First-principles data

* (110)-oriented MgGeN2 surface in I-42d, 5.0 Å film: PBEsol VBM depth below vacuum 5.15 eV